Calculated properties

Within HSE06 (relaxed in HSE06), hydrogen interstitial (H_i) in amorphous Sn-Zn oxide with Sn:Zn = 1:1 (mean over samples, Fermi level at the conduction band minimum, against ½H2) (remark: a learned potential made the glass; the activation energy is too high, to judge by measurements on In-Ga-Zn oxides) is found to have a ΔEf(min) + ΔEm(long-range) for charge state +1 of 0.08 eV.